Computed values

When CuPt-ordered GaP0.5As0.5 (on the lattice of Al2PAs) is calculated with PBEsol, the lowest zone-centre optic mode frequency (negative when imaginary) is 69.20 cm-1.
We ran PBE+D3(BJ) on a sheet of AlCuI4 and found that its lowest zone-centre optic mode frequency (negative when imaginary) is -124.5 cm-1.
When OsCs2Cl3Br3 [Fmm2] is calculated with MACE-MPA-0 (machine-learned potential), the lowest zone-centre optic mode frequency (negative when imaginary) is 27.71 cm-1.
When ordered InTe0.5Se0.25S0.25 [Pm] is calculated with MACE-MPA-0 (machine-learned potential), the lowest zone-centre optic mode frequency (negative when imaginary) is 32.09 cm-1.
We ran GFN1-xTB (tight binding) on ordered Si0.5Ge0.5 [R-3m] and found that its lowest zone-centre optic mode frequency (negative when imaginary) is 64.73 cm-1.
When Pb2Co3Fe3C2 [P-4m2] is calculated with PET-OMat-S (machine-learned potential), the lowest zone-centre optic mode frequency (negative when imaginary) is 76.54 cm-1.
We ran MACE-MPA-0 (machine-learned potential) on WHfO4 [Cmmm] (remark: doubtful: it relaxed to a cell whose proportions differ from the given one's by over 8%) and found that its lowest zone-centre optic mode frequency (negative when imaginary) is -186.3 cm-1.
When a sheet of WS2 is calculated with rev-vdW-DF2, the lowest zone-centre optic mode frequency (negative when imaginary) is 291.3 cm-1.
We ran PET-OMat-S (machine-learned potential) on Sc3SnC [Pm-3m] and found that its lowest zone-centre optic mode frequency (negative when imaginary) is 141.8 cm-1.
We ran LDA on a sheet of SnSb2Te4 and found that its lowest zone-centre optic mode frequency (negative when imaginary) is 33.96 cm-1.
We ran CHGNet 0.3.0 (machine-learned potential) on calcite-type VBO3 [R-3c] and found that its lowest zone-centre optic mode frequency (negative when imaginary) is 131.2 cm-1.
When FeCo2Ni [Cmmm] is calculated with MACE-MPA-0 (machine-learned potential), the lowest zone-centre optic mode frequency (negative when imaginary) is 87.33 cm-1.
We ran GFN1-xTB (tight binding) on MoSi4C5 [P3m1] and found that its lowest zone-centre optic mode frequency (negative when imaginary) is 92.21 cm-1.
We ran PET-OMat-S (machine-learned potential) on ordered Ge0.5Si2Sn0.5C2 [Imm2] and found that its lowest zone-centre optic mode frequency (negative when imaginary) is 101.4 cm-1.
We ran SevenNet-l3i5 (machine-learned potential) on Ba3HfSn2O9 [P4/mmm] and found that its lowest zone-centre optic mode frequency (negative when imaginary) is 71.16 cm-1.
When ordered Mo0.75W0.25S2 [Pmm2] is calculated with vdW-DF-C09, the lowest zone-centre optic mode frequency (negative when imaginary) is 37.76 cm-1.